Simulation summary

formula & symmetry & method & result \\
\hline
Ag$_2$ZnSiTe$_4$ & I$\bar{4}$2m, No. 121 & r2SCAN+rVV10 & field gradient Vzz (Ag) -4.15 ×10²¹ V/m²; field gradient's asymmetry (Ag) 0.00; field gradient Vzz (Zn) 2.03 ×10²¹ V/m²; field gradient's asymmetry (Zn) 0.00; quadrupole coupling size (Zn) 6.00 MHz; highest NQR line (Zn) 1.80 MHz \\
Ba$_2$PdAu$_3$In$_4$ & P$\bar{4}$m2, No. 115 & r²SCAN & field gradient Vzz (Ba) -1.31 ×10²¹ V/m²; field gradient's asymmetry (Ba) 0.52; quadrupole coupling size (Ba) 7.47 MHz; highest NQR line (Ba) 3.90 MHz; field gradient Vzz (Pd) 6.94 ×10²¹ V/m²; field gradient's asymmetry (Pd) 0.00 \\
Mg$_5$Au$_6$Sn & Cmmm, No. 65 & r²SCAN & field gradient Vzz (Sn) 2.55 ×10²¹ V/m²; field gradient's asymmetry (Sn) 0.80 \\
ordered HgTe$_{0.5}$S$_{0.5}$ & I$\bar{4}$2d, No. 122 & r2SCAN+rVV10 & field gradient Vzz (Te) -4.56 ×10²¹ V/m²; field gradient's asymmetry (Te) 0.00; field gradient Vzz (S) 1.46 ×10²¹ V/m²; field gradient's asymmetry (S) 0.00; quadrupole coupling size (S) 2.44 MHz; highest NQR line (S) 1.22 MHz \\
PbCrAsO$_6$ & P312, No. 149 & r2SCAN+U & field gradient Vzz (Pb) -9.71 ×10²¹ V/m²; field gradient's asymmetry (Pb) 0.00; field gradient Vzz (Cr) -9.11 ×10²¹ V/m²; field gradient's asymmetry (Cr) 0.00; quadrupole coupling size (Cr) 33.0 MHz; highest NQR line (Cr) 16.5 MHz \\
Ta4CoGe & P4/mcc & r²SCAN & field gradient Vzz (Ta) 13.4 ×10²¹ V/m²; field gradient's asymmetry (Ta) 0.51; quadrupole coupling size (Ta) 1025 MHz; highest NQR line (Ta) 214 MHz; field gradient Vzz (Co) 4.99 ×10²¹ V/m²; field gradient's asymmetry (Co) 0.00 \\
SrLa$_2$In$_6$ & P6/mmm, No. 191 & r²SCAN & field gradient Vzz (Sr) 1.01 ×10²¹ V/m²; field gradient's asymmetry (Sr) 0.00; quadrupole coupling size (Sr) 7.41 MHz; highest NQR line (Sr) 1.24 MHz; field gradient Vzz (La) -1.65 ×10²¹ V/m²; field gradient's asymmetry (La) 0.00 \\
SrY$_2$CrN$_4$ & Cmcm, No. 63 & r²SCAN & field gradient Vzz (Sr) 4.39 ×10²¹ V/m²; field gradient's asymmetry (Sr) 0.92; quadrupole coupling size (Sr) 32.4 MHz; highest NQR line (Sr) 5.00 MHz; field gradient Vzz (Y) 3.08 ×10²¹ V/m²; field gradient's asymmetry (Y) 0.35 \\
YICl & C2/m, No. 12 & r2SCAN+rVV10 & field gradient Vzz (Y) -2.18 ×10²¹ V/m²; field gradient's asymmetry (Y) 0.39; field gradient Vzz (I) 9.69 ×10²¹ V/m²; field gradient's asymmetry (I) 0.31; quadrupole coupling size (I) 161 MHz; highest NQR line (I) 47.5 MHz \\
SrMg$_2$In & Cmcm, No. 63 & r²SCAN & field gradient Vzz (In) 6.05 ×10²¹ V/m²; field gradient's asymmetry (In) 0.54; quadrupole coupling size (In) 113 MHz; highest NQR line (In) 18.4 MHz \\
RbBiHgI$_6$ & P312, No. 149 & r2SCAN+rVV10 & field gradient Vzz (Rb) -0.77 ×10²¹ V/m²; field gradient's asymmetry (Rb) 0.00; quadrupole coupling size (Rb) 2.50 MHz; highest NQR line (Rb) 1.25 MHz; field gradient Vzz (Bi) -0.57 ×10²¹ V/m²; field gradient's asymmetry (Bi) 0.00 \\
Y$_6$Si$_2$AsTe$_3$ & C2/m, No. 12 & r2SCAN+rVV10 & field gradient Vzz (Si) 0.29 ×10²¹ V/m²; field gradient's asymmetry (Si) 0.10; field gradient Vzz (As) 0.91 ×10²¹ V/m²; field gradient's asymmetry (As) 0.55; quadrupole coupling size (As) 6.83 MHz; highest NQR line (As) 3.58 MHz \\
La3Cu4Sn2Ge2 & Immm & r²SCAN & field gradient Vzz (Ge) 7.24 ×10²¹ V/m²; field gradient's asymmetry (Ge) 0.80; quadrupole coupling size (Ge) 34.3 MHz; highest NQR line (Ge) 5.41 MHz \\
ScZnGe2 & I4/mmm & r²SCAN & field gradient Vzz (Sc) 1.30 ×10²¹ V/m²; field gradient's asymmetry (Sc) 0.00; quadrupole coupling size (Sc) 6.90 MHz; highest NQR line (Sc) 1.48 MHz; field gradient Vzz (Zn) -0.11 ×10²¹ V/m²; field gradient's asymmetry (Zn) 0.00 \\
Ti3InN & Cmcm & r²SCAN & field gradient Vzz (In) 17.4 ×10²¹ V/m²; field gradient's asymmetry (In) 0.28; quadrupole coupling size (In) 325 MHz; highest NQR line (In) 53.8 MHz; field gradient Vzz (N) 0.94 ×10²¹ V/m²; field gradient's asymmetry (N) 0.15 \\
Li$_3$AtBr$_2$ & Cc, No. 9 & r2SCAN+rVV10 & field gradient Vzz (At) -5.60 ×10²¹ V/m²; field gradient's asymmetry (At) 0.23 \\